Simulation summary

Formula; Symmetry; Method; Remark; Enthalpy of formation [eV per atom]
Ta₃W₅; P4/mmm, No. 123; r²SCAN+SOC; doubtful: it includes the strain energy of another functional's geometry; -0.11
Cs₂NiCl₅; I4mm, No. 107; PET-OMat-S (machine-learned potential); -; -1.48
NaAu₃TiTe₄; P-43m, No. 215; r²SCAN+rVV10; -; -0.42
V₂FePt₃; Cmmm, No. 65; r2SCAN; not the ground state; -0.47
LaIr₂Al₂; P4/nmm, No. 129; PBEsol; -; -0.83
Pt₃NiO₈; R-3m, No. 166; PBEsol; doubtful: it includes the strain energy of another functional's geometry; -0.58
YGe; I4₁/amd, No. 141; PBEsol; -; -0.95
ordered Mg₀.₈Zn₀.₂Se; I-4m2, No. 119; mBEEF; doubtful: it includes the strain energy of another functional's geometry; -1.28
K₂Sn₃Te₅; C2/m, No. 12; PBEsol+D3(BJ); doubtful: it includes the strain energy of another functional's geometry; -0.47
BaMgPt2In; I-4m2; LDA; -; -0.75
Mg2Zn3S5; C2; r²SCAN+D3(BJ)-ATM; -; -1.29
PtAgF₆; P-31c, No. 163; r²SCAN+SOC; doubtful: it includes the strain energy of another functional's geometry; -1.48